{"compound": "amorphous SiO2 with 4.1 OH per nm²", "system": "reaction [C8H17O3P]H* + HfCp(NMe2)3 → [C8H17O3P]Hf(C5H5)(NMe2)2* + HNMe2 (HfCp(NMe2)3 = (cyclopentadienyl)tris(dimethylamido)hafnium) at a full inhibitor layer of octylphosphonic acid (bound by OctPO3H2 + OH* → PC8H18O3* + H2O; 4.1 per nm²), 1.45 nm² cell, gas at 10 Pa", "method": "transition-state theory on rev-vdW-DF2//r2SCAN+rVV10", "remark": "not checked against measurements; from a constrained structure, not a true saddle; one patch of a glass that a learned potential made; the slab has a lower form; with estimated vibrations", "Arrhenius activation energy of the reaction from the adsorbed state (250 °C) [eV]": 5.14, "log10 of the rate constant of the reaction from the adsorbed state in s⁻¹ (250 °C)": -39.3, "log10 of the reaction probability per collision (250 °C)": -53.5}
{"compound": "bare TiN(100)", "system": "reaction TiI4 → TiI3* + I* at a full inhibitor layer of butanethiol (bound by BuSH → C4H9S* + ½ H2; 5.6 per nm²), 1.78 nm² cell", "method": "rev-vdW-DF2//r2SCAN+rVV10", "remark": "not checked against measurements; from a constrained structure, not a true saddle; its electronic state is in doubt; the inhibitors move aside, over an unknown barrier; the reference layer relaxed to a lower form", "transition-state energy (relative to the separated reactants) [eV]": 3.34, "activation barrier (from the adsorbed state) [eV]": 3.75, "shift of the transition-state energy by the inhibitor (inhibited less uninhibited surface, each at its best site) [eV]": 6.44}
{"compound": "non-crystalline HfO2 with an areal fluorine density of 6.7 atoms nm⁻²", "system": "reaction [C4H9S]* + MoO2Cl2 → Cl* + [C4H9S]MoO2Cl at a full inhibitor layer of butanethiol (bound by BuSH + F* → C4H9S* + HF; 4.2 per nm²), A = 1.19 nm², P = 10 Pa", "method": "transition-state theory on optB88-vdW//r2SCAN+rVV10", "remark": "not checked against measurements; one patch of a glass that a learned potential made; the slab has a lower form; with estimated vibrations", "Arrhenius activation energy of desorption of the gaseous product (400 °C) [eV]": 1.29, "log10 of the rate constant of desorption of the gaseous product in s⁻¹ (400 °C)": 10.0}
{"compound": "bare Ru(0001)", "system": "reaction Hf(NMe2)4 → C8H23HfN4* + H* (by C-H scission; Hf(NMe2)4 = tetrakis(dimethylamido)hafnium) at a full inhibitor layer of CF3C2H4SH (bound by CF3C2H4SH → C3H4SF3* + ½ H2; 5.7 per nm²), less one molecule per cell,, 1.57 nm² cell, gas at 10 Pa", "method": "transition-state theory on r2SCAN+rVV10", "remark": "not checked against measurements; a product has no bond to the surface, and might desorb; an unconfirmed saddle; the reference layer relaxed to a lower form; with estimated vibrations", "log10 of the reverse rate constant in s⁻¹ (250 °C)": 4.6}
{"compound": "clean (111) surface of copper", "system": "(cyclopentadienyl)trimethoxohafnium adsorbed on a full inhibitor layer of aniline (bound by aniline → C6H6N* + ½ H2; 5.4 per nm²), supercell area of 1.48 nm²", "method": "r2SCAN+rVV10", "shortest distance from the molecule's H to an inhibitor's H [Å]": 2.23, "height of the precursor's Hf above the undisturbed layer's top heavy atom [Å]": 3.9, "net Bader charge of the adsorbed molecule [e]": -0.01}
{"compound": "clean (110) surface of tungsten", "system": "MoCl5 adsorbed on a full inhibitor layer of aniline (bound by aniline → C6H6N* + ½ H2; 2.7 per nm²), A = 1.48 nm², P = 10 Pa", "method": "transition-state theory on r2SCAN+rVV10", "remark": "not checked against measurements; the inhibitors move aside, over an unknown barrier; with estimated vibrations", "log10 of the equilibrium fractional coverage by the intact molecule, ignoring reactions (400 °C)": 0.0}
{"compound": "a-Si3N4 with 4.3 NH2/nm² and 4.3 NH/nm²", "system": "Mo(C6H6)2 adsorbed on a full inhibitor layer of acetylacetone (enol) (bound by Hacac + NH2* → C5H7O2* + NH3; 3.4 per nm²), A = 1.16 nm², P = 10 Pa", "method": "transition-state theory on optB88-vdW//r2SCAN+rVV10", "remark": "not checked against measurements; a structure isn't fully relaxed; one patch of a glass that a learned potential made; the slab has a lower form; with estimated vibrations", "log10 of the equilibrium fractional coverage by the intact molecule, ignoring reactions (250 °C)": -6.0}
{"compound": "Si0.5Ge0.5(100)-(2×1), with one Cl on each dimer atom", "system": "(tert-butyl)phosphine adsorbed, 1.22 nm² cell", "method": "r2SCAN+rVV10", "remark": "a lower, reacted state exists; one random arrangement of the alloy", "change in the cell's dipole moment on adsorption (positive if its positive end points outward) [e Å]": 0.82, "zero-point correction to the adsorption energy [eV]": 0.07, "harmonic entropy of adsorption (250 °C, 1 bar) [J/(mol K)]": -180}
{"compound": "Si(110):H with one Si–H bond per top-layer atom", "system": "reaction Ru(dmbd)(CO)3 → Ru(dmbd)(CO)2* + CO (Ru(dmbd)(CO)3 = tricarbonyl(2,3-dimethylbutadiene)ruthenium), A = 1.25 nm², P = 10 Pa", "method": "transition-state theory on optB88-vdW//r2SCAN+rVV10", "remark": "not checked against measurements", "log10 of the rate constant of desorption of the gaseous product in s⁻¹ (250 °C)": 12.5}